When CaFeCoP2 in I-4m2 (on the lattice of BaFeCoP2) is calculated with rMS-RPBEl, the N(E) within ~0.2 eV of E_F is 0.418 states/eV per atom.
We ran HSE06 on TaMoN in P4/nmm and found that its N(E) within ~0.2 eV of E_F is 0.200 states/eV per atom.
When delta-Al3Ni2 (+0.75% shear, axes [0001] and [11-20]) is calculated with r²SCAN+rVV10, the N(E) within ~0.2 eV of E_F is 0.234 states/eV per atom, the strain energy is 0.235 meV/atom and the shear stress σ_s is 0.768 GPa.
When vanadium(II) selenide in P6_3/mmc (-2% [0001] uniaxial strain) is calculated with r²SCAN+SOC (remark: not the ground state), the N(E) within ~0.2 eV of E_F is 0.164 states/eV per atom, the largest single-site spin moment (m_max) is 2.639 μB and the largest orbital moment magnitude on any atom is 0.019 μB.